First-principles data

Formula, Space group, Case, Functional, Remark, Result
Nb2HfSi2, -, "(100) slab, approximately 10 Å thick, indexed in the ordered unit cell, with Zr on the outermost Nb sites", HSE06, -, workfunction 3.6 eV
PdYMg, #62, "(001) surface, film thickness 17.1 Å", PBEsol, -, surface energy γ 1.3 J/m²
W3Ta2S8Se2, #1, "vanadium-for-tantalum substitution (site 2 of 2), on 1 of 4 sublattice sites", LDA, -, mean density of states in a window of roughly ±0.4 eV centred on E_F 0.278 states/eV per atom
ScB4, #127, "niobium-for-scandium substitution, on 1 of 8 sublattice sites", HSE06, -, mean density of states in a window of roughly ±0.4 eV centred on E_F 0.111 states/eV per atom
RbGeF2Cl, #11, "(010) surface, film thickness 18.0 Å", PBEsol+D3(BJ), -, electron affinity χ 2.4 eV
GaPtV6, #200, "neutral vacant gallium site, vs. pure elements, 32 atoms/cell", HSE06, doubtful: it includes the strain energy of another functional's geometry, ΔE_f 4.5 eV
baddeleyite-type scandium oxide fluoride, -, "(010) surface, film thickness 7.7 Å", HSE03, -, theoretical smallest direct gap 3.325 eV
ZnFePO5, P-1, "neutral O vacancy (site 4 of 5), 32-atom cell, from the pure elements", GAM, doubtful: it includes the strain energy of another functional's geometry, ΔE_f 3.7 eV
hexagonal hafnium diboride, -, "neutral boron self-interstitial, 24-atom simulation cell", r²SCAN, -, mean density of states in a window of roughly ±0.4 eV centred on E_F 0.137 states/eV per atom
Sn6SSe5, #12, "(010) surface, film thickness 18.9 Å", HSE06, -, theoretical E_g 0.0 eV
enargite-type copper selenophosphate, -, "rhodium-for-copper substitution (site 1 of 2), on 1 of 12 sublattice sites", PBEsol, -, theoretical electronic gap between occupied and empty levels 0.000 eV
PdPt2V, #123, "neutral vacant palladium site, 32-atom simulation cell", PBEsol, -, mean density of states in a window of roughly ±0.4 eV centred on E_F 1.001 states/eV per atom; spin polarization near the Fermi level 68.39 %; M_tot per cell 9.406 Bohr magnetons; maximum local spin moment 1.417 Bohr magnetons